DFT results

| compound | system | functional | remark | result |
|---|---|---|---|---|
| Si dangling bond (backed by two O and one Si) with added F near the interface of SiO2 on Si(111) | z = 1.4 Å into amorphous SiO₂, with z = 0 at interface 1 | HISS | one site in one model; the site was built around H, so may be tight; a lower structure may be missing; not checked against measurements | passivation energy E_pass vs. molecular F₂ (EF = Ev + Eg/2 of Si, exothermic if negative) -6.00 eV; reaction energy ΔE of defect + HF → passivated defect + 1/2 H₂ (Fermi level at Si midgap, negative when exothermic) -2.96 eV |
| V_O with 2 added F near the a-SiO₂/a-InGaZnO₄ interface | z = 5.6 Å into amorphous SiO₂, with z = 0 at interface 1 | DFT-HSE06 | one site in one model; not checked against measurements | passivation reaction energy referenced to F₂ molecules, with the Fermi level at mid-gap of amorphous InGaZnO₄ (negative = exothermic) -4.14 eV; passivation reaction energy ΔE (reactants 2 HF, product H₂, negative if exothermic), EF at amorphous InGaZnO₄ midgap 1.67 eV |
| V_O with 2 added F near the a-HfO₂/a-InGa₃Zn₂O₈ interface | z = 2.0 Å into amorphous HfO₂, with z = 0 at interface 1 | DFT-HSE06 | one site in one model; includes a wider rearrangement of the stack; a lower structure may be missing; not checked against measurements | passivation reaction energy referenced to F₂ molecules, with the Fermi level at mid-gap of amorphous InGa₃Zn₂O₈ (negative = exothermic) -3.76 eV; passivation reaction energy ΔE (reactants 2 HF, product H₂, negative if exothermic), EF at amorphous InGa₃Zn₂O₈ midgap 2.05 eV |
| O vacancy with added F near the amorphous Al₂O₃/amorphous InGaZnO₄ interface | z = 0.6 Å into amorphous Al₂O₃, with z = 0 at interface 1 | DFT-HSE06 | one site in one model; a lower structure may be missing; not checked against measurements | passivation reaction energy referenced to F₂ molecules, with the Fermi level at mid-gap of amorphous InGaZnO₄ (negative = exothermic) -2.52 eV; passivation energy relative to HF less 1/2 H₂, EF at midgap of amorphous InGaZnO₄ (negative if exothermic) 0.38 eV |
| complex of one oxygen vacancy and 2 additional fluorine atoms near the boundary between an amorphous Al₂O₃ film and bixbyite-phase In₂O₃(001) | 2.4 Å from interface 1, on the bixbyite In₂O₃ side | HISS | one site in one model; not checked against measurements | energy of the passivation reaction (products minus reactants), with the atomic chemical potential set by F₂ molecules and EF at the centre of the gap of bixbyite In₂O₃ -4.99 eV; passivation reaction energy (negative if exothermic) from 2 HF, releasing H2 (Fermi level at mid-gap of bixbyite In2O3) 1.09 eV |
| an O vacancy with added F near the interface of amorphous Al2O3 on amorphous In3GaZn2O8 | 0.4 Å into the amorphous Al2O3 from interface 2 | DFT-r2SCAN | one site in one model; a nearby site is lower; a lower state of another sort isn't counted; includes a wider rearrangement of the stack; a lower structure may be missing; not checked against measurements | passivation reaction energy referenced to F₂ molecules, with the Fermi level at mid-gap of amorphous In₃GaZn₂O₈ (negative = exothermic) -3.87 eV; passivation energy relative to HF less 1/2 H₂, EF at midgap of amorphous In₃GaZn₂O₈ (negative if exothermic) -1.05 eV |
| V_O with 2 added F near the a-Al₂O₃/a-InGaZn₄O₇ interface | z = 0.2 Å into amorphous Al₂O₃, with z = 0 at interface 1 | HISS | one site in one model; a nearby site is lower; a lower state of another sort isn't counted; a lower structure may be missing; not checked against measurements | passivation reaction energy referenced to F₂ molecules, with the Fermi level at mid-gap of amorphous InGaZn₄O₇ (negative = exothermic) -5.93 eV; passivation reaction energy ΔE (reactants 2 HF, product H₂, negative if exothermic), EF at amorphous InGaZn₄O₇ midgap 0.15 eV |
| V_O with 2 added F near the a-HfO₂/a-InGaZn₄O₇ interface | z = 1.8 Å into amorphous InGaZn₄O₇, with z = 0 at interface 1 | DFT-r2SCAN | one site in one model; a lower structure may be missing; not checked against measurements | passivation reaction energy referenced to F₂ molecules, with the Fermi level at mid-gap of amorphous InGaZn₄O₇ (negative = exothermic) -4.92 eV; passivation reaction energy ΔE (reactants 2 HF, product H₂, negative if exothermic), EF at amorphous InGaZn₄O₇ midgap 0.71 eV |